Calculated properties

* Ti (space group P6/mmm), uniaxial strain ∥ [1-100]: +2.4%: HSE06 mean Fermi velocity 2.153 10⁵ m/s, energy relative to the unstrained cell 5.266 meV/atom, uniaxial stress, positive in tension 4.431 GPa
* Ni2AuIn (space group P4/mmm), lattice parameters set to Pd2AuIn values: optPBE-vdW (remark: doubtful) mean Fermi velocity 2.442 10⁵ m/s